{"formula": "dissociation of adsorbed RhH(CO)4 into adsorbed Rh(CO)4 and H on NH-precovered Rh(111) (6.0 NH per nm²)", "case": "A = 1.01 nm²", "xc": "rev-vdW-DF2", "remark": "the layer rearranges into a higher form than its reference, and a lower one may exist", "Rh-H distance in the transition state (breaking bond) [Å]": 2.35, "magnitude of the transition state's imaginary frequency (rigid slab) [cm-1]": 123, "net Bader charge on the adsorbate in the transition state [e]": -0.75, "zero-point correction to the forward barrier [eV]": -0.01}